{"compound": "(H3O)H3SCl2", "space_group": "Pm", "method": "r²SCAN+D4", "density [g/cm3]": 1.63}
{"compound": "α-HgS", "method": "DFT (r2SCAN)", "density [g/cm3]": 7.62, "decomposition energy (negative if stable) [meV/atom]": -140, "cohesion energy [eV per atom]": 1.95, "measured": "density 8.1 g/cm³ (trigonal, red, 293 K); HgS (phase not stated): cohesive energy 391 kJ/mol, or 2.03 eV per atom (heats of formation)"}
{"compound": "LiCr2Te4", "space_group": "Fd-3m", "method": "DFT (PBE)", "density [g/cm3]": 5.56, "decomposition energy (negative if stable) [meV/atom]": 23, "cohesion energy [eV per atom]": 3.15, "total density of states (TDOS) at EF [per eV per atom]": 0.45}
{"compound": "HfCu", "space_group": "Pm-3m", "method": "DFT (PBE)", "density [g/cm3]": 11.77, "decomposition energy (negative if stable) [meV/atom]": 78, "cohesion energy [eV per atom]": 5.06, "total density of states (TDOS) at EF [per eV per atom]": 1.12}
{"compound": "Li3P2O2N3", "space_group": "Cmc21", "method": "DFT (r2SCAN)", "density [g/cm3]": 2.75, "decomposition energy (negative if stable) [meV/atom]": 5, "cohesion energy [eV per atom]": 4.77}
{"compound": "LuCrF5", "space_group": "P-1", "method": "r²SCAN+U+rVV10", "density [g/cm3]": 4.99, "decomposition energy (negative if stable) [meV/atom]": 116}
{"compound": "DyRh3C", "space_group": "Pm-3m", "method": "DFT (r2SCAN)", "density [g/cm3]": 11.28, "decomposition energy (negative if stable) [meV/atom]": 17, "total density of states (TDOS) at EF [per eV per atom]": 0.10}
{"compound": "YCrO4", "space_group": "I41/amd", "method": "r²SCAN+U", "density [g/cm3]": 4.31, "decomposition energy (negative if stable) [meV/atom]": -25}
{"compound": "CsYCoSe3", "space_group": "Cmcm", "method": "r²SCAN+rVV10", "density [g/cm3]": 4.90, "decomposition energy (negative if stable) [meV/atom]": -10, "cohesion energy [eV per atom]": 4.51}
{"compound": "RbY2SbS5", "space_group": "Fmmm", "method": "r²SCAN+rVV10", "density [g/cm3]": 3.72, "cohesion energy [eV per atom]": 4.77}
{"compound": "Mn3Si", "space_group": "Pm-3n", "system": "spin-unpolarized", "method": "DFT (PBE)", "density [g/cm3]": 7.34, "cohesion energy [eV per atom]": 4.28, "total density of states (TDOS) at EF [per eV per atom]": 1.82, "measured": "Mn3Si (β): density 6.6 g/cm³ (phase stable above 600°, X-ray)"}
{"compound": "Co2V2O7", "space_group": "C2/m", "method": "r²SCAN+U", "density [g/cm3]": 4.17, "decomposition energy (negative if stable) [meV/atom]": 24}
{"compound": "SrPbLuSbO6", "space_group": "R3", "method": "DFT (r2SCAN)", "density [g/cm3]": 8.21, "cohesion energy [eV per atom]": 5.36}
{"compound": "Li2BaW2O8", "space_group": "P321", "method": "DFT (r2SCAN)", "density [g/cm3]": 4.76, "decomposition energy (negative if stable) [meV/atom]": 46, "cohesion energy [eV per atom]": 5.96}
{"compound": "CsMg3HgBi3", "space_group": "Pmm2", "method": "r²SCAN+rVV10", "density [g/cm3]": 6.52, "cohesion energy [eV per atom]": 2.20}
{"compound": "KFeGe2O6", "space_group": "Fdd2", "method": "r²SCAN+U", "density [g/cm3]": 3.23, "decomposition energy (negative if stable) [meV/atom]": 97}
{"compound": "IrF6", "space_group": "Im-3m", "method": "DFT (PBE)", "density [g/cm3]": 3.24, "decomposition energy (negative if stable) [meV/atom]": -517, "cohesion energy [eV per atom]": 3.54, "measured": "IrF6 (phase not stated): density 4.8 g/cm³"}
{"compound": "PdI2Br", "space_group": "C2/c", "method": "r²SCAN+rVV10", "density [g/cm3]": 5.96, "decomposition energy (negative if stable) [meV/atom]": 28, "cohesion energy [eV per atom]": 2.44}
{"compound": "ThUN2", "space_group": "R-3m", "method": "DFT (r2SCAN)", "density [g/cm3]": 12.98, "decomposition energy (negative if stable) [meV/atom]": 12, "cohesion energy [eV per atom]": 6.86, "total density of states (TDOS) at EF [per eV per atom]": 0.47}
{"compound": "CsFePdF6", "space_group": "Imma", "method": "DFT (r2SCAN)", "density [g/cm3]": 4.50, "decomposition energy (negative if stable) [meV/atom]": -6, "cohesion energy [eV per atom]": 4.00, "measured": "CsFePdF6 (cubic, Fd-3m): density 4.51 g/cm³ (X-ray)"}
{"compound": "EuMg2FeH8", "space_group": "P-3m1", "method": "DFT (r2SCAN)", "density [g/cm3]": 4.01, "decomposition energy (negative if stable) [meV/atom]": -8, "cohesion energy [eV per atom]": 2.84}
{"compound": "MgMnO2", "space_group": "P4/mmm", "method": "r²SCAN+U", "density [g/cm3]": 4.52, "decomposition energy (negative if stable) [meV/atom]": 37}
{"compound": "NaCu2TaSe4", "space_group": "Ama2", "system": "spin-unpolarized", "method": "DFT (PBE)", "density [g/cm3]": 4.92, "cohesion energy [eV per atom]": 3.99}
{"compound": "LaZn2", "space_group": "Imma", "method": "DFT (PBE)", "density [g/cm3]": 6.60, "decomposition energy (negative if stable) [meV/atom]": -38, "cohesion energy [eV per atom]": 2.52, "total density of states (TDOS) at EF [per eV per atom]": 0.94}
{"compound": "MgV2H7", "space_group": "I4mm", "method": "DFT (r2SCAN)", "density [g/cm3]": 3.41, "decomposition energy (negative if stable) [meV/atom]": 46, "cohesion energy [eV per atom]": 2.94, "total density of states (TDOS) at EF [per eV per atom]": 0.02}
{"compound": "CaFeSiB3", "space_group": "I4/mmm", "method": "DFT (r2SCAN)", "density [g/cm3]": 3.43, "decomposition energy (negative if stable) [meV/atom]": 60, "cohesion energy [eV per atom]": 5.38, "total density of states (TDOS) at EF [per eV per atom]": 0.15}
{"compound": "Ta5ReSe3", "space_group": "Pmmn", "method": "r²SCAN+rVV10", "density [g/cm3]": 13.15, "decomposition energy (negative if stable) [meV/atom]": 116, "cohesion energy [eV per atom]": 6.94, "total density of states (TDOS) at EF [per eV per atom]": 0.43}
{"compound": "LiTl2Br6", "space_group": "P-1", "method": "r²SCAN+rVV10", "density [g/cm3]": 5.53, "decomposition energy (negative if stable) [meV/atom]": 48, "cohesion energy [eV per atom]": 2.52}
{"compound": "MnO", "space_group": "P42/mnm", "method": "r²SCAN+U", "density [g/cm3]": 4.23, "decomposition energy (negative if stable) [meV/atom]": 36, "measured": "MnO (rock salt, Fm-3m): density 5.365 g/cm³ (298 K, X-ray)"}
{"compound": "Ba2IrH5", "space_group": "I4mm", "method": "DFT (r2SCAN)", "density [g/cm3]": 5.98, "decomposition energy (negative if stable) [meV/atom]": 1, "cohesion energy [eV per atom]": 3.53}
{"compound": "Ba2YGaTe5", "space_group": "Cmc21", "method": "r²SCAN+rVV10", "density [g/cm3]": 5.58, "decomposition energy (negative if stable) [meV/atom]": 0, "cohesion energy [eV per atom]": 4.26}
{"compound": "Co2B2O5", "space_group": "P-1", "method": "DFT (r2SCAN)", "density [g/cm3]": 4.20}